- Ti-doped monoclinic Hf0.5Zr0.5O2 (P21/c) with 6.25% of cation sites substituted, clamped to the polar phase's (111) plane at +3% biaxial strain, in its own lowest orientation, one quasi-random Hf15Zr15Ti2O64 cell: r2SCAN (remark: not checked against measurements) ⟨ε^S⟩, static relative permittivity 22.0, strain-clamped static relative permittivity normal to the film, long axis at about 55° and twofold axis at about 55° to the normal, which lies in the obtuse angle 22.2, direction-averaged optical permittivity 4.94, lowest principal static dielectric constant at constant strain 17.0, intermediate principal static dielectric constant at constant strain 23.1, highest principal component of the static clamped-strain permittivity 25.9
- NiO(tmeda) adsorbed on Ni(111), tmeda: tetramethylethylenediamine: RPBE//rev-vdW-DF2 (remark: the same calculation in rev-vdW-DF2 missed its lab check) ΔEf (vs. Ni(s), CH4(g), NH3(g), H2O(g), H2(g)) 7.61 eV
- cyclo[CCHCH2CHCHCHCH2CH](ads) + O(ads) → cyclo[CCCH2CHCHCHCH2CH](ads) + OH(ads) on Rh(111): harmonic transition-state theory on rev-vdW-DF2 (remark: this method missed its lab check on barriers) log10 of the forward rate constant in s⁻¹ at 200 °C, per site at unit coverages 0.6, log10 of the forward rate constant in s⁻¹ at 300 °C, per site at unit coverages 2.8, log10 of the forward rate constant in s⁻¹ at 400 °C, per site at unit coverages 4.4, log10 of the reverse rate constant in s⁻¹ at 300 °C, per site at unit coverages 3.8
- the reaction Sc(Cp)* → Sc* + (Cp)* on Al/Sc-terminated Al3Sc(111): optB88-vdW//rev-vdW-DF2 (remark: the same calculation in rev-vdW-DF2 missed its lab check; a much lower path may exist; DFT didn't follow the whole path) forward barrier Ea,fwd, referenced to the adsorbed reactant 1.84 eV